Computed values

formula, case, method, remark, C_Q (e²qQ/h) of ¹⁷O [MHz], quadrupolar asymmetry
"InGaZnO4 (amorphous, quench rate = 3 K/ps)", "O atom (neighbours Ga at 1.83 Å (which has 5 O), Zn at 2.03 Å (4 O), In at 2.14 Å (6 O), In at 2.25 Å (5 O); 3.19 Å from the defect) at an O vacancy (charge 0; the missing O was bonded to 2 In and 1 Ga; nearest metals Ga at 1.6 Å, In at 1.8 Å, In at 2.4 Å, Ga at 3.3 Å and Zn at 3.4 Å)", LAK on r2SCAN geometries, such values missed their lab check; a learned potential made the glass, -2.48, 0.61